First-principles data

* CsBa2Cr2H11 in I4/mmm: r²SCAN electron mass (in the ab plane) 2.8 m_e, electron mass (along c) 1.5 m_e
* Na2Pb(CO3)2 in R-3: r2SCAN shifted to the HSE06 gap refractive index at long wavelengths 1.73, electronic permittivity 3.00, refractive index at 589 nm 1.77, birefringence at long wavelengths 0.143, birefringence at 589 nm 0.158, Abbe number 32
* tetragonal U₃Al₂Si₃ in I4cm: r²SCAN energy of formation -0.37 eV/atom
* YIn3Br6 in P21/c: r2SCAN+rVV10 shifted to the HSE06 gap refractive index at long wavelengths 2.17, electronic permittivity 4.70, refractive index at 589 nm 2.29, birefringence at long wavelengths 0.048, birefringence at 589 nm 0.055, Abbe number 12
* trigonal SrMgCo₂Ge₂ in P-3m1: r²SCAN mean Bader charge (Sr) 1.38 e, mean Bader charge (Mg) 1.60 e, mean Bader charge (Co) -0.52 e, mean Bader charge (Ge) -0.96 e
* SrPb2Br6·5H2O in C2/c: r²SCAN nearest neighbours (O–H) 0.97 Å, nearest neighbours (H–Br) 2.32 Å, nearest neighbours (Sr–O) 2.52 Å, nearest neighbours (Pb–Br) 3.02 Å
* triclinic ZnNiP₂O₇ in P-1: r2SCAN+U quadrupole coupling size (Ni) 30.4 MHz, highest NQR line (Ni) 15.2 MHz
* Rb3Ce2ThS6 in C2/m: r2SCAN+rVV10 plasma frequency 0.85 eV, rms Fermi velocity 1.11 ×10⁵ m/s, resistivity times mean free path 85.5 ×10⁻¹⁶ Ω m², lowest plasma frequency 0.46 eV, highest plasma frequency 1.00 eV, resistivity times mean free path along best axis 62.6 ×10⁻¹⁶ Ω m²